Compound, Symmetry, System, Theory, Remark, Result
V5GaC2, Immm, (103) facet, r²SCAN, -, workfunction 4.94 eV
PrOBr, P4/nmm, interstitial H, "the study of a defect (r2SCAN+rVV10, against HSE06's band edges)", -, "energy of formation of the defect with the Fermi energy at the gap centre, in the growth limit that favours it 1.57 eV"
Cs3KEu4Mo8O32, F222, -, r²SCAN, the magnetic order is undecided, highest magnetic moment on any atom 5.93 Bohr magnetons; Js 0.36 T; energy of the lowest non-ferromagnetic order relative to the ferromagnetic state 0.0 meV per magnetic atom
Lu3InN2, P6_3/mmc, "neutral N monovacancy (V_{N}), N-rich regime", r²SCAN, -, ΔEf 4.95 eV
alpha-BiNbO4, -, -, an optimally tuned hybrid (PBE-based), -, optimally tuned αSR 21.3 %; spread of the Wannier function used for tuning 1.19 Å²
Sr2IrSi, R3m, -, r2SCAN+rVV10, -, formation enthalpy -0.58 eV per atom
Ag2CdSiTe2S2, C2, -, r2SCAN+rVV10, -, volumetric mass density 5.42 g/cm³; formation energy ΔEcp relative to the most competing phases 93 meV/atom; cohesive energy per atom 3.31 eV per atom
Cd15RhO8Te8, C2, -, r²SCAN, -, incompressibility 67 GPa